DFT results

gas-phase reaction Al(CH3CH(CH3)O)(CH3)2 + Si(NH2)(OSiH3)3 → Al(NHSi(OSiH3)3)(CH3)2 + CH3CH(CH3)OH, second reactant: a molecular model of an amino group on oxide; surface modeled: silicon oxynitride by ωB97X-D3(BJ) (remark: the new group bends back onto the metal, which a surface may not allow) → Al-N Mayer BO (bond formed, product 1) 0.82